DFT results

Task: estimate the r2SCAN result for Ga₃Ir₄Mn in R3̄m.
Answer: calculated band gap 0.00 eV

Task: estimate the r2SCAN result for Cu₉Ge in C2.
Answer: ΔHf 0.00 eV atom⁻¹